Computed values

## Cd<sub>2</sub>ZnO<sub>3</sub> (Cc), 5 GPa
HSE06 results
calculated band gap: 1.28 eV

## BaGa5 (P6/mmm)
PET-OMat-S (machine-learned potential) results
elastic constant C11: 54.82 GPa
elastic constant C12: 40.17 GPa
elastic constant C13: 16.07 GPa
elastic constant C33: 59.05 GPa
elastic constant C44: -11.58 GPa

## BeZn<sub>3</sub>O<sub>4</sub> (I-42m), 7.5 GPa
PBEsol results
volume: 9.9 Å³ per atom

## Mg<sub>4</sub>RhNi (I422)
HSE06 results
bulk modulus: 65 GPa

## ordered Mg<sub>0.8</sub>Hg<sub>0.2</sub>S<sub>0.4</sub>Se<sub>0.6</sub> (R3m)
PET-OMAD-S (machine-learned potential) results
shear modulus (Hill average): 13.87 GPa
Young's modulus (Hill average): 38.09 GPa
elastic constant C11: 73.55 GPa
elastic constant C12: 41.42 GPa
elastic constant C13: 36.50 GPa
elastic constant C33: 75.34 GPa

## Sr2AlNbO6 (Fm-3m), +2% biaxial strain in the (001) plane
MACE-MPA-0 (machine-learned potential) results
energy relative to the unstrained cell: 8.549 meV/atom
mean in-plane stress, positive in tension: 5.381 GPa

## TaNb<sub>5</sub>N<sub>6</sub> (R32)
PBEsol results
bulk modulus: 342 GPa

## YAgAs (P-6m2)
r2SCAN results
resistivity times mean free path, ρλ (in the basal plane): 16.09 10⁻¹⁶ Ω m²
resistivity times mean free path, ρλ (along c): 16.11 10⁻¹⁶ Ω m²

## Ni<sub>8</sub>Sn (I4/mmm), +3% isotropic strain within the (001) plane
SevenNet-l3i5 (machine-learned potential) results
energy relative to the unstrained cell: 10.69 meV/atom
mean in-plane stress, positive in tension: 4.503 GPa

## ordered TlCu<sub>3</sub>Se<sub>0.5</sub>S<sub>1.5</sub> (Cm)
LDA results
energy of mixing from TlCu3Se2 and TlCu3S2 in the C2/m structure: 3.229 meV/atom

## ordered Nb<sub>0.5</sub>Ta<sub>1.5</sub>Si (Fmm2)
r2SCAN results
phonon-limited resistivity at 300 K: 39.4 μΩ cm

## Nb2GeC MAX phase (P63/mmc)
r2SCAN results
volume: 14.4 Å³ per atom